crystal & symmetry & system & method & result & expt. \\
\hline
KRhO2 & P63/mmc & - & r²SCAN & shear modulus G 72 GPa; Young modulus 183 GPa & - \\
tetragonal Cs2NbOCl5 & I4mm & - & G0W0@r²SCAN (with r²SCAN's spin-orbit coupling added) & theoretical lowest direct G₀W₀ quasiparticle gap including SOC 4.82 eV; smallest vertical gap minus band gap by single-shot GW including spin-orbit effects 0.06 eV & - \\
orthorhombic KCuO2 & Cmcm & - & HSE06 & magnetic moment 0.0 μB/atom & - \\
LuPdGe & P-62m & - & r²SCAN & energy width of the hyperbolic regime 0.00 eV; C* 2; lightness L* 70; a* 0.00; color coordinate b* 2; minimum plasma frequency over polarization directions 3.35 eV & - \\
tetragonal Li2Tl2SiO4 & I-42m & wavelength: 1064 & crystal optics for second-harmonic generation (r²SCAN's bands, shifted to HSE06's gap) & walk-off angle along the optimal phase-matching direction at 1064 nm 1.6 deg; birefringence at a wavelength of 1064 nm 0.081; minimum phase-matchable second-harmonic wavelength λSH 502 nm & - \\
LiCoNbSe4 & R3m & - & PBEsol & density 6.26 g/cc; DOS(EF) 0.58 per eV per atom & - \\
hexagonal KCu3Sb5 & P6/mmm & - & r²SCAN & highest zone-centre vibrational wavenumber excluding the longitudinal-optical (LO) shift 174 cm-1; lowest optic-mode frequency ω_opt,min -79 cm-1 & - \\
Li7N2H & R-3m & element: Li, temperature: 600, vacancies: 2 & PET-MAD, by classical dynamics & log₁₀ of the lithium self-diffusion coefficient (or its upper limit) from molecular dynamics with a universal machine-learning potential at 600 K with 2% of Li sites vacant -5.40 cm²/s; log₁₀ σ_Li (ionic, 600 K, 2% of Li sites vacant, universal-potential MD, value or upper limit) 0.17 S/cm & - \\
orthorhombic Li4CdP2 & Pmm2 & - & r²SCAN+rVV10 & density 3.07 g/cc; energy relative to the most stable decomposition products 34 meV atom⁻¹; cohesive energy Ec 2.79 eV/atom & - \\
NaMgSb & F-43m & - & r²SCAN & r2SCAN electronic dielectric constant 7.90 & - \\
CaAgBr3 & R3c & - & r²SCAN+rVV10 & theoretical energy gap 2.8 eV & - \\
NaSnO(PO4) & C2/c & element: Sn & r²SCAN & ¹¹⁹Sn ΔδIS (max − min over sites) 0.00 mm/s; ΔEQ(¹¹⁹Sn) 2.20 mm/s & - \\
V3P & I-4 & - & r²SCAN & theoretical energy gap 0.0 eV & - \\
hexagonal MoPo2Se2 & P-6m2 & - & r²SCAN+rVV10 & magnetic moment 0.0 μB/atom & - \\
galena (PbS) & Fm-3m & - & HSE06 & theoretical energy gap 0.9 eV & band gap 0.41 eV (direct) \\
elpasolite Cs2NaScCl6 & - & - & HSE06+D3 & formation energy per atom -2.4 eV/atom & - \\